Calculated properties

Crystal & Functional & Remark & ΔH_r at 298 K [eV] \\
\hline
the reaction Rh(CH2CHCH2)3(g) + 18 HCOOH(g) → Rh(s) + 27 CO(g) + 33/2 H2(g) + 9 H2O(g) & ωB97M(2) with measured sublimation enthalpies & the same calculation in ωB97M-V missed its lab check & 15.32 \\